Simulation summary

Compound; Space group; Theory; ΔE_f [eV atom⁻¹]
Fr2Pd3Se4; Fmmm; r2SCAN; -0.84